Calculated properties

r2SCAN meta-GGA predicts that Hf-doped InGaZnO4 (R3m, 4% of In sites, 4.9×10²⁰ cm⁻³) (Ga and Zn in different layers, q = 0 dopant with periodic images, r2SCAN lattice of the undoped host, site point group 3m, no SOC) (remark: the same calculation in HSE06 missed its lab check; another form is close in energy, and other methods may prefer it) has an EF − EV of 2.540 eV, an absorption-edge blueshift of 0.798 eV, an electron Drude effective mass of 0.359 m_e and an ωp (unscreened) of 1.37 eV. r2SCAN meta-GGA predicts that wurtzite CdSe (P63mc) with Ga on 2.78% of the Cd sites (4.9×10²⁰ cm⁻³) (periodic array of neutral dopants, at the undoped r2SCAN+rVV10 lattice, no spin-orbit coupling) (remark: the same calculation in HSE06 missed its lab check) has an EF − EV of 2.092 eV, an absorption-edge blueshift of 1.113 eV, an electron Drude effective mass of 0.351 m_e and an ωp (unscreened) of 1.39 eV. TASK on r2SCAN geometries predicts that wurtzite CdSe (P63mc) with an In-for-Cd substitution level of 2.78%, 4.9×10²⁰ per cm³ (periodic impurity array (q = 0), undoped r2SCAN+rVV10 latt. params., w/o SOC) (remark: the same calculation in HSE06 missed its lab check) has an EF − EV of 2.806 eV and an absorption-edge blueshift of 0.869 eV. LAK on r2SCAN geometries predicts that α-Ga2O3 (R-3c) with Hf/(Hf+Ga) = 6.25% (2.6×10²¹ cm⁻³) (periodically repeated neutral dopants, lattice constants fixed at the undoped r2SCAN values, no SOC) (remark: the same calculation in HSE06 missed its lab check) has an EF − EV of 5.729 eV, an electron Drude effective mass of 0.588 m_e and an ωp (unscreened) of 2.46 eV. LAK on r2SCAN geometries predicts that GaSb (F-43m) with Te on 6.25% of the Sb sites (1.1×10²¹ cm⁻³) (periodic array of neutral dopants, at the undoped r2SCAN+rVV10 lattice, no spin-orbit coupling) (remark: the same calculation in HSE06 missed its lab check; the sampled k-points may miss some valleys) has an EF − EV of 1.321 eV, an absorption-edge blueshift of 0.615 eV, an electron Drude effective mass of 0.216 m_e and an ωp (unscreened) of 2.65 eV. LAK on r2SCAN geometries gives the F-43m BAs host with tellurium incorporated at 1.56% of the arsenic lattice positions (5.7×10²⁰ cm⁻³) (periodically repeated neutral dopants, lattice constants fixed at the undoped r2SCAN values, no SOC) (remark: the same calculation in HSE06 missed its lab check) an EF − EV of 1.863 eV, an electron Drude effective mass of 0.340 m_e and an ωp (unscreened) of 1.52 eV. r2SCAN meta-GGA gives GaP (F-43m) with 6.25% of the P atoms replaced by Te (1.5×10²¹ cm⁻³) (periodically repeated neutral dopants, lattice constants fixed at the undoped r2SCAN values, no SOC) (remark: the same calculation in HSE06 missed its lab check; the sampled k-points may miss some valleys) an EF − EV of 2.122 eV, an electron Drude effective mass of 0.396 m_e and an ωp (unscreened) of 2.32 eV. TASK on r2SCAN geometries predicts that substitutionally Sb-doped Zn2SnO4 (P4122) (6.25% of Zn sites, 1.5×10²¹ cm⁻³) (dopants: neutral and periodic, site neighbors: 4 O, lattice: undoped r2SCAN, site symmetry: 2, SOC: off) (remark: the same calculation in HSE06 missed its lab check; the Fermi level is uncertain) has an EF − EV of 4.219 eV and an absorption-edge blueshift of 1.325 eV. r2SCAN meta-GGA gives Ce_Zn-doped MgZnO2 (Pmc21) at 6.25% site fraction, 1.3×10²¹ Ce/cm³ (ordered alloy, periodic dopants in charge state q = 0, undoped lattice parameters from r2SCAN, w/o SOC) (remark: the same calculation in HSE06 missed its lab check; dopant states pin the Fermi level, so the carrier count is an estimate) an EF − EV of 3.673 eV, an absorption-edge blueshift of 1.028 eV, an electron Drude effective mass of 0.530 m_e and an ωp (unscreened) of 1.71 eV. TASK on r2SCAN geometries gives Sb-substituted anatase TiO2 (I41/amd) ([Sb] = 9.1×10²⁰ cm⁻³, 3.12% of Ti sites) (periodically repeated neutral dopants, lattice constants fixed at the undoped r2SCAN values, no SOC) (remark: the same calculation in HSE06 missed its lab check) an EF − EV of 3.409 eV, an electron Drude effective mass of 0.945 m_e and an ωp (unscreened) of 1.16 eV. TASK on r2SCAN geometries gives Zn2SnO4 (P4122) with Sb on 12.5% of the Zn sites (3.1×10²¹ cm⁻³) (periodic array of neutral dopants, site beside 4 O, at the undoped r2SCAN lattice, site symmetry 2, no spin-orbit coupling) (remark: the same calculation in HSE06 missed its lab check; the Fermi level is uncertain) an EF − EV of 4.593 eV and an absorption-edge blueshift of 1.699 eV. TASK on r2SCAN geometries predicts that ZnTe (F-43m) with I on 1.56% of the Te sites (2.8×10²⁰ cm⁻³) (periodic array of neutral dopants, at the undoped r2SCAN+rVV10 lattice, no spin-orbit coupling) (remark: the same calculation in HSE06 missed its lab check; the sampled k-points may miss some valleys) has an EF − EV of 2.999 eV, an absorption-edge blueshift of 0.419 eV, an electron Drude effective mass of 0.257 m_e and an ωp (unscreened) of 1.22 eV. LAK on r2SCAN geometries gives F-substituted anatase TiO2 (I41/amd) ([F] = 4.6×10²⁰ cm⁻³, 0.781% of O sites) (periodically repeated neutral dopants, lattice constants fixed at the undoped r2SCAN values, no SOC) (remark: the same calculation in HSE06 missed its lab check) an EF − EV of 2.979 eV, an electron Drude effective mass of 0.821 m_e and an ωp (unscreened) of 0.876 eV. r2SCAN meta-GGA gives H-substituted anatase TiO2 (I41/amd) ([H] = 4.6×10²⁰ cm⁻³, 0.781% of O sites) (periodically repeated neutral dopants, lattice constants fixed at the undoped r2SCAN values, no SOC) (remark: the same calculation in HSE06 missed its lab check) an EF − EV of 2.797 eV, an electron Drude effective mass of 0.814 m_e and an ωp (unscreened) of 0.880 eV. LAK on r2SCAN geometries gives the F-43m InAs host with zirconium incorporated at 3.12% of the indium lattice positions (5.6×10²⁰ cm⁻³) (periodic array of neutral dopants, at the undoped r2SCAN+rVV10 lattice, site symmetry 222, no spin-orbit coupling) (remark: the same calculation in HSE06 missed its lab check; another form is close in energy, and other methods may prefer it; the band is ill-defined, so it's taken as rigid; dopant states pin the Fermi level, so the carrier count is an estimate) an EF − EV of 1.115 eV and an absorption-edge blueshift of 0.546 eV. LAK on r2SCAN geometries gives BP (F-43m) with 6.25% of the B atoms replaced by Ge (2.7×10²¹ cm⁻³) (periodically repeated neutral dopants, lattice constants fixed at the undoped r2SCAN values, no SOC) (remark: the same calculation in HSE06 missed its lab check; the Fermi level is uncertain) an EF − EV of 2.046 eV.